Calculated properties

In experiments on unstrained ReO3 (Pm-3m), the band gap is 0 eV (metallic, no gap). When cubic rhenium trioxide (Pm-3m) (-1% uniaxial strain parallel to [001]) is calculated with LDA, the calculated Eg is 0.00 eV. When PtNiGeSi (Pmn21) is calculated with GGA-PBE, the density is 10.06 g/cm³, the mean nearest-neighbor separation is 2.429 Å, the cell parameter a is 3.535 Å, the length of lattice vector b is 5.578 Å, the lattice constant c is 5.938 Å and the ⟨d⟩ from the Ni site to its 10 NNs is 2.644 Å. When orthorhombic palladium nickel germanide (PdNiGe2) (Pmn21) (+2.4% uniaxial strain parallel to [010]) is calculated with GGA-PBEsol, the largest Ge–ligand distance in the first coordination shell is 2.897 Å and the mean ε_trans is -0.990 %. When monoclinic tungsten molybdenum vanadium telluride (WMo2VTe8) (Pm) is calculated with r2SCAN+D3(BJ), the cell parameter a is 6.350 Å, the length of lattice vector b is 3.506 Å, the lattice constant c is 13.48 Å, the density is 8.024 g/cm³, the mean nearest-neighbor separation is 2.714 Å and the lattice angle β of the conventional cell is 93.32 °.